At the the study of doping limits (r²SCAN+rVV10, against HSE06's band edges) level, ordered ReSe1.5S0.5 [P-1, no. 2] shows a p-type Fermi level limit above Ev of -0.09 eV and a depth of the n-type pinning level below the bottom of the conduction band of -0.60 eV.